Calculated properties

When Pd5Se4 [P21/c] is calculated with r2SCAN meta-GGA, the modulus of rigidity (G) is 30 GPa and the modulus of elasticity is 82 GPa.
We ran r2SCAN meta-GGA on Al8Mn5 [I4/m] and found that its magnetization M is 1.1 Bohr magnetons per atom.
We ran r2SCAN meta-GGA on CoGa4GeTi [P4/mmm] and found that its formation energy is -0.2 eV atom⁻¹.
When AlBaNaO6W [F-43m] is calculated with r2SCAN meta-GGA, the mass per unit volume is 6.68 g cm⁻³, the formation energy with respect to competing phases is 83 meV per atom and the crystal binding energy relative to isolated atoms is 5.93 eV atom⁻¹.
We ran r2SCAN+rVV10 on Be2CuN5P2 [Cmc21] and found that its magnetization M is 0.0 Bohr magnetons per atom.
We ran r2SCAN+D4 on GeHfSe3 [R-3] and found that its exfoliation energy (E_exf) is 20.9 meV/Å^2 and its exfoliation energy per unit area without the van der Waals term is 10.0 meV/Å^2.
We ran r2SCAN+rVV10 on Al2C3Cd4Nb4Ti2 [P-3m1] and found that its modulus of rigidity (G) is 81 GPa and its modulus of elasticity is 203 GPa.
When Ge3Ir3Sr [I4/mmm] is calculated with r2SCAN meta-GGA, the formation energy is -0.5 eV atom⁻¹.